First-principles data

Compound	Symmetry	Theory	Result
Zr3Nb3Ir2	Pmm2	DFT-PBEsol	density of states within about 0.2 eV of the Fermi level 0.823 states/eV per atom; shear modulus (Hill average) 67.23 GPa; Young's modulus (Hill average) 180.7 GPa; Poisson's ratio (Hill average) 0.344; longitudinal speed of sound in a polycrystal 5.084 km/s; transverse speed of sound in a polycrystal 2.482 km/s
SnIrS4	P2/m	LDA (VWN)	density of states within about 0.2 eV of the Fermi level 0.470 states/eV per atom